Computed values

Compound  Space group  Case  Method  Remark  Result  experiment
BiCuEu  P63/mmc  -  DFT-r2SCAN  doubtful: the average over energy may be far from the value at the Fermi level itself, and can even change the other way  density of states within about 0.2 eV of the Fermi energy 0.728 states/eV per atom; spin polarization near E_F 98.39 %  -
PtPd2Ti3Ge2Si  Amm2  -  MS-B86bl  -  density of states within about 0.2 eV of the Fermi energy 0.499 states/eV per atom  -
Ni2RhMo  P4/mmm  -  DFT-HSE06  -  density of states within about 0.2 eV of the Fermi energy 0.464 states/eV per atom; spin polarization near E_F 65.87 %; max. atomic spin moment m_s 0.822 μB  -
In2AgNi  P21/m  -  v2-sregTM  -  density of states within about 0.2 eV of the Fermi energy 0.451 states/eV per atom  -
Pd4La2GeSb3  P-4m2  -  sX-LDA  doubtful  density of states within about 0.2 eV of the Fermi energy 0.353 states/eV per atom  -
In2La  P6/mmm  -  DFT-HSE06  -  density of states within about 0.2 eV of the Fermi energy 0.403 states/eV per atom; average Fermi velocity 6.859 10⁵ m/s  -
PtV5Nb3  Imm2  -  DFT-PBEsol  -  density of states within about 0.2 eV of the Fermi energy 0.967 states/eV per atom  -
Ni2PdPtFe4  Cmmm  at 10 GPa  TASK  -  density of states within about 0.2 eV of the Fermi energy 0.549 states/eV per atom; spin polarization near E_F -56.34 %; max. atomic spin moment m_s 3.112 μB  -
V2CoNiSi2  P-4m2  -0.5% biaxial strain in the (001) plane  mBEEF  -  density of states within about 0.2 eV of the Fermi energy 0.539 states/eV per atom; max. atomic spin moment m_s 0.628 μB  -
Cd2Au3PdCa2  P3m1  -  optB88-vdW  -  density of states within about 0.2 eV of the Fermi energy 0.370 states/eV per atom  -
Co2Ca2SiN  Immm  ε_biax = -1.5% in the (010) plane, all other strains zero  DFT-PBEsol  -  density of states within about 0.2 eV of the Fermi energy 0.512 states/eV per atom; strain-induced change in total energy 5.128 meV/atom; average of the two in-plane principal stresses (tension taken as positive) -3.420 GPa  -
CoFeTiGe  F-43m  -  DFT (LDA)  -  density of states within about 0.2 eV of the Fermi energy 0.688 states/eV per atom; average Fermi velocity 1.845 10⁵ m/s; spin polarization near E_F 56.47 %; max. atomic spin moment m_s 0.479 μB  -
Cu3Sr2O5  Immm  -  DFT-r2SCAN  -  density of states within about 0.2 eV of the Fermi energy 0.386 states/eV per atom  -
L12 Ni3Co  Pm-3m  -  DFT-r2SCAN  doubtful: the run may have ended in a false, metastable or unconverged electronic or spin state  density of states within about 0.2 eV of the Fermi energy 1.240 states/eV per atom; average Fermi velocity 2.690 10⁵ m/s; max. atomic spin moment m_s 2.085 μB  Ni3Co (Fm-3m): ordered moment = 1.9 μB (for Co, neutron diffraction)
vanadium disulfide  R3m  -  r2SCAN+D3(BJ)  -  density of states within about 0.2 eV of the Fermi energy 0.825 states/eV per atom  -
CaPdGa2Ge  I4mm  -  DFT-PBEsol  -  density of states within about 0.2 eV of the Fermi energy 0.332 states/eV per atom  -
Ga2Y  P6/mmm  -  WC  -  density of states within about 0.2 eV of the Fermi energy 0.412 states/eV per atom; average Fermi velocity 6.367 10⁵ m/s  -
FeTi5  Cmmm  -  EV93  -  density of states within about 0.2 eV of the Fermi energy 1.133 states/eV per atom  -
HgCu2GeSeTe3  Cm  at the lattice parameters of Cu2HgGeSTe3  DFT-PBEsol  -  density of states within about 0.2 eV of the Fermi energy 0.065 states/eV per atom  -
CoIrScB2  I-4m2  -  DFT-r2SCAN  -  density of states within about 0.2 eV of the Fermi energy 0.413 states/eV per atom; shear modulus (VRH average) 127.1 GPa; E_Hill 316.2 GPa; elastic modulus C11 366.8 GPa; elastic modulus C12 167.5 GPa; elastic modulus C13 124.7 GPa  -
CrZr5  Cmmm  -  EV93  -  density of states within about 0.2 eV of the Fermi energy 1.457 states/eV per atom; spin polarization near E_F -15.15 %; max. atomic spin moment m_s 2.631 μB  -
In4RhIr  P4/mmm  -  MS-B86bl  -  density of states within about 0.2 eV of the Fermi energy 0.517 states/eV per atom  -
ZrHf3CN2  R3m  +3% [11-20] uniaxial strain  v2-sregTM  -  density of states within about 0.2 eV of the Fermi energy 0.399 states/eV per atom  -
AuZr4C2As  P-6m2  -  DFT-r2SCAN  -  density of states within about 0.2 eV of the Fermi energy 0.455 states/eV per atom  -